Computed values

[HSE06 on r2SCAN geometries] amorphous InGaZnO4 generated with a cooling rate of 270 K/ps, O atom (bonded to 3 In and 1 Zn; 3.87 Å from the defect) at interstitial H (charge -1; as a hydroxyl; nearest metals Zn at 2.2 Å, Zn at 2.3 Å, In at 2.5 Å, In at 2.6 Å and In at 2.7 Å) (remark: such values missed their lab check; a learned potential made the glass; metals trap two of the electrons, and in HSE06 such forms are almost never as stable as charge +1; includes a lasting rearrangement of the glass): quadrupole coupling C_Q of ¹⁷O = 2.02 MHz